Calculated properties

At the DFT (r2SCAN) level, Sm-type Tb (remark: 4f moments left out) shows a d ln μ/d ln V of the magnetic moment μ of 1.26 and an inverse volume compressibility of 39.1 GPa. As measured, Tb (P63/mmc) has a bulk modulus of 39.9 GPa. At the DFT (r2SCAN) level, Pt12VZn3 (#123) shows a d ln μ/d ln V of the magnetic moment μ of 3.30 and an inverse volume compressibility of 240 GPa. According to DFT (r2SCAN), Mg2VNi9 (P4/mmm) has a d ln μ/d ln V of the magnetic moment μ of 1.13 and an inverse volume compressibility of 173 GPa. According to DFT (r2SCAN), Ga3Ni4SiY2 (#115) has a d ln μ/d ln V of the magnetic moment μ of 3.47 and an inverse volume compressibility of 126 GPa. At the DFT (r2SCAN) level, O12SbY6 (#148) shows a d ln μ/d ln V of the magnetic moment μ of 0.18 and an inverse volume compressibility of 160 GPa. According to DFT (r2SCAN), V3Fe3Al2 (R3m) has a d ln μ/d ln V of the magnetic moment μ of 4.41 and an inverse volume compressibility of 180 GPa. At the DFT (r2SCAN) level, AlAu2La2 (#12) shows a d ln μ/d ln V of the magnetic moment μ of 3.09 and an inverse volume compressibility of 70.2 GPa. According to DFT (r2SCAN), CrMn2Nb3 (#123) has a d ln μ/d ln V of the magnetic moment μ of 5.50 and an inverse volume compressibility of 213 GPa.